Compound	Space group	System	Method	Remark	Result
Al–Cl bond cleavage (Al(CH3CH(CH2)CH3)2Cl* → Al(CH3CH(CH2)CH3)2* + Cl*) on the Al/Ir termination of IrAl(110)	-	-	optB88-vdW//rev-vdW-DF2	this method puts whole depositions too far uphill; an adsorbate has partly split	reaction energy for separately adsorbed reactants and products 0.10 eV
aqueous conversion of [MoO(OH)3(H2O)] (distorted trigonal bipyramidal, doublet) to [MoO(OH)3(H2O)2] (octahedral, doublet)	-	balanced with H2O(l)	ωB97M-V/SMD//B3LYP-D4 with no outer waters	not checked against measurements	ΔG° at 25 °C 12.3 kJ mol⁻¹
silicon	Fd-3m	(111) CTB, periodic images 34 Å apart	TASK on r2SCAN geometries	not checked against measurements; a shift away from the gap comes only from the repetition	computed bandgap narrowing -0.019 eV; valence band maximum relative to that of the perfect crystal 0.028 eV; conduction band minimum relative to that of the pristine bulk 0.048 eV
the reaction cyclo[C(CH2CH3)CH2CH2CH2CH2]* → cyclo[C(CH2CH3)CH2CH2CH2CH]* + H* on Si-terminated CoSi2(111)	-	-	harmonic transition-state theory on r2SCAN+rVV10//rev-vdW-DF2	the same calculation in rev-vdW-DF2 missed its lab check on barriers	log10 of the rate constant of the forward reaction in s⁻¹ at 200 °C 3.8; log10 of the rate constant of the forward reaction in s⁻¹ at 300 °C 5.5; log10 of the rate constant of the forward reaction in s⁻¹ at 400 °C 6.8; common logarithm of the rate constant of the back reaction in s⁻¹ per site, at 300 °C and unit coverages 5.7
TiN(111), with a full layer of NH in the places of the next N versus amorphous SiO2 with 4.1 OH per nm²	-	initial uptake of MoCl5 with no inhibitor, P_prec = 10 Pa	transition-state theory on r2SCAN+rVV10 (no better than guessing on published processes)	this method missed its lab check on sticking probabilities; first steps on ideal surfaces, not a film's selectivity; one patch of a glass that a learned potential made; the slab has a lower form; this approach missed its lab check on selectivity; uptake on NH-covered TiN may be too high; uptake on SiO2 may be too low	log10 of the uptake rate on NH-covered TiN over that on SiO2 (250 °C) 1; log10 of the uptake rate on NH-covered TiN over that on SiO2 (400 °C) 1.8; log10 of the uptake rate on NH-covered TiN over that on SiO2 (550 °C) 2.2
MgZn2-type BaMg2	-	after r2SCAN structural relaxation	r2SCAN + Boltzmann transport with a constant mean free path	not checked against measurements	orbital contribution to the transverse MR ratio (3-axis avg., B·λ = 100 T·nm) 3.0 %; orbital contribution to the transverse MR ratio (3-axis avg., B·λ = 1000 T·nm) 76 %; ordinary (orbital) longitudinal magnetoresistance averaged over three axes at a field–mean-free-path product of 100 T nm 1.2 %; ordinary (orbital) longitudinal magnetoresistance averaged over three axes at a field–mean-free-path product of 1000 T nm 17 %
elementary step *RhCl3 + *SiCl3 → *RhCl2 + *SiCl4 on the Si-terminated RhSi(011) surface (MnP structure, b < a < c)	-	-	r2SCAN+rVV10//rev-vdW-DF2	the same calculation in rev-vdW-DF2 missed its lab check; further bonds break past the saddle	activation barrier from reactants adsorbed at infinite separation 1.24 eV
α-quartz silicon dioxide	P3221	bismuth-on-silicon substitution, spin magnetic moments of 0 and 1 μB in charge states +1 and 0, respectively	DD-r2SCAN	one vibration describes it poorly; such values missed their lab check	HR factor, q = +1, starting at the q = 0 geometry 78; effective phonon energy ħΩ in charge state +1, along the +1/0 configuration coordinate 18 meV; HR factor, q = 0, starting at the q = +1 geometry 54; effective phonon energy ħΩ in charge state 0, along the +1/0 configuration coordinate 22 meV; full width at half maximum of the emission band at 0 K for electron capture at charge +1 0.51 eV; 0 K emission peak width (FWHM) for capture of a VBM hole by the 0 charge state 0.60 eV
SiFN(CH3)2 on the Si-terminated PtSi(011) surface (axes b < a < c)	-	-	optB88-vdW//rev-vdW-DF2	the same calculation in rev-vdW-DF2 missed its lab check	formation energy w.r.t. CH4(g), NH3(g), SiH4(g), HF(g) and H2(g) -1.11 eV
the gas-phase reaction CI → C + I	-	-	CCSD(T)//PBE0-D3(BJ)	-	bond dissociation enthalpy, ΔH_298 262.0 kJ mol⁻¹
the aqueous oxidation of the Si-H bond of Si(SiH3)2F-H (a cluster model of silicon) by peracetic acid	-	3 further explicit waters, etchant at 1 mol/L, multistep oxidation	ωB97M-V/SMD//B3LYP-D4	this method missed its lab check	in vacuo electronic energy contribution to the free energy of activation at 25 °C 85.5 kJ mol⁻¹; continuum solvation correction ΔΔG_solv to the free-energy barrier at 25 °C -52.7 kJ mol⁻¹; zero-point vibrational energy (ZPVE) contribution to the Gibbs energy of activation at 25 °C -0.1 kJ mol⁻¹; ΔH‡_thermal (25 °C, excl. ZPE) -0.3 kJ mol⁻¹; entropic contribution (−TΔS‡) to the Gibbs free energy of activation at 25 °C 54.8 kJ mol⁻¹
bcc Mo(110) / I4/mmm Pt2Si(112) junction	-	lower crystal first, 6:2 ratio of surface cells, max. strain 2.9%, 16° between close-packed directions of adjacent crystals	PBEsol + Landauer transport	the same calculation in r2SCAN missed its lab check on sharp joins of pure metals; an idealized interface	resistance–area product (RA) 1.91 fΩ m²; mean reflection coefficient for electrons arriving from the bottom Mo layer 71.5 %; mean interface reflection probability for electrons from the upper Pt2Si 56.9 %; Landauer–Büttiker conductance per unit area 0.3362 ×10¹⁵ S/m²
the reaction SiH3I* → SiH2I* + H* on Ni/Si-terminated NiSi(111)	-	-	harmonic transition-state theory on RPBE//rev-vdW-DF2	DFT didn't follow the whole path; the reactant is unbound in this method, so this means little	log10 of the rate constant of the forward reaction in s⁻¹ at 200 °C 9.1; log10 of the rate constant of the forward reaction in s⁻¹ at 300 °C 9.5; log10 of the rate constant of the forward reaction in s⁻¹ at 400 °C 9.8
CH3Cl adsorbed on the (110) facet of Al3Ti with Al as the terminating layer	-	-	optB88-vdW//rev-vdW-DF2	the same calculation in rev-vdW-DF2 missed its lab check	E_ads (negative if bound) -0.35 eV; energy of formation from CH4(g), HCl(g) and H2(g) 0.47 eV
amorphous In-Ga-Zn-O (In:Ga:Zn = 1:4:1)	-	In atom (bonded to 4 O; to 5 O without the defect; 3.93 Å from the defect) at an O vacancy holding one H (charge -1; as H on metal; the missing O was bonded to 1 In and 2 Ga; nearest metals Ga at 1.7 Å, In at 1.8 Å, Ga at 2.3 Å, Ga at 3.2 Å and Ga at 3.3 Å)	DFT-r2SCAN	not checked against measurements; a learned potential made the glass; metals trap two of the electrons, and in HSE06 such forms are almost never as stable as charge +1; without the cell's charged background, about 0.2 eV higher per unit of positive charge; with the core hole its sign may differ	initial-state In 1s core-level shift (CLS) from the mean In binding energy in the defect-free film 0.18 eV; initial-state In 1s core-level binding energy shift relative to the same atom in the defect-free structure 0.06 eV
TiSi2	Fddd	0.2 at.% excess Ti, with a the shortest axis and c the longest	RPBE + dilute-defect thermodynamics	the same calculation in r2SCAN missed its lab check on diffusion in compounds; a lower path may exist	total effective activation energy along a for diffusion by vacancy pairs (divacancies) at 300 °C, formation plus migration 6.38 eV